First-principles data

| Crystal | Space group | Case | Theory | Remark | Theoretical band gap [eV] | experiment |
|---|---|---|---|---|---|---|
| tetragonal Tl₂HgGeTe₄(100) surface | I-42m | 12.5 Å slab | HISS | - | 1.27 | - |
| tetragonal Au-Cu-In compound Au₂CuIn(100) surface | I4/mmm | 8.3 Å slab | r2SCAN | - | 0.00 | - |
| La2AgAs | Cmcm | (110) surface, 8.0 Å film | PBEsol | - | 0.00 | - |
| hexagonal magnesium copper arsenide MgCuAs(10-10) surface | P6₃mc | 10.6 Å slab | vdW-DF | - | 0.00 | - |
| ZrRuPdGa | I-4m2 | - | HSEsol | - | 0.00 | - |
| tetragonal Rh₃BSn(100) surface | P4/mbm | 11.4 Å slab | PBEsol | - | 0.00 | - |
| LiVSi2O6 | C2/c | - | r2SCAN | doubtful | 0.77 | - |
| tetragonal cadmium tin selenide CdSn₃Se₄ | P4/mmm | - | r2SCAN+SOC | - | 0.00 | - |
| Ba2PbSrO4 | Cmmm | - | MN12-SX | - | 3.48 | - |
| monoclinic In₃GaSbAs₃ | Pm | - | HISS+SOC | - | 0.45 | - |
| tetragonal Ti-Ru-Au compound Ti₃Ru₂Au(110) surface | P4/mmm | 8.6 Å slab | r2SCAN | - | 0.00 | - |
| Mg-Ir-Ag compound Mg₃Ir₂Ag | - | (110) surface slab, approximately 11 Å thick, indexed in the ordered unit cell, with Au on the outermost Ag sites | HISS | - | 0.00 | - |
| tetragonal beryllium zinc telluride BeZn₃Te₄(100) surface | I-42m | 11.9 Å slab | r2SCAN+D3(BJ) | - | 1.27 | - |
| chalcopyrite MgSiN2 | I-42d | - | r2SCAN | - | 4.04 | MgSiN2 (Pna21): band gap = 5.6 eV (X-ray emission and absorption) |
| ScBiS3 | P21/m | (100) surface, 12.2 Å film | HSE06 | - | 1.48 | - |
| Ti-Ni-Cu compound TiNiCu₂ | - | (001) surface slab, t_film ≈ 10 Å, surface ∥ parent {001}_tet, Co replacing the outermost Cu | r2SCAN | - | 0.00 | - |
| monoclinic bismuth gallium oxide BiGaO₃(001) surface | P2₁/c | 7.5 Å slab | mBEEF | - | 3.60 | - |
| rhombohedral Ca-Ag-Zn compound Ca₃Ag₇Zn₂ | R-3m | - | SOGGA | - | 0.00 | - |
| Mg3Au2Ag2 | R-3m | (11-20) surface, 9.2 Å film | HSE06 | - | 0.00 | - |
| hexagonal cobalt nickel germanide CoNiGe(10-10) surface | P-62m | 22.8 Å slab | PBEsol | doubtful | 0.00 | - |
| CoPd | P-6m2 | (11-20) surface, 6.6 Å film | HSE12s | - | 0.00 | bulk Pd0.5Co0.5 (alloy): band gap = 0 eV (metallic, no gap) |
| monoclinic titanium molybdenum nitride Ti₃MoN₂(110) surface | C2/m | 11.3 Å slab | HSEsol | - | 0.00 | - |
| Au-Ag-In compound Au₃Ag₆In₂ | - | (001) surface slab, approximately 10 Å thick, indexed in the ordered unit cell, with Cu on the outermost Ag sites | HSE06 | - | 0.00 | - |
| tetragonal Cu-Al compound CuAl₅(101) surface | P4/mmm | 5.4 Å slab | HISS | - | 0.00 | - |